DFT results

| compound | space group | case | theory | computed band-gap energy [eV] |
|---|---|---|---|---|
| triclinic C3 Mo1 Ta1 Ti2 | P-1 | P-1 configuration, 60% heteroatomic pairs | PBEsol | 0.00 |
| ScIn3S6 | R3 | - | revTPSS | 1.64 |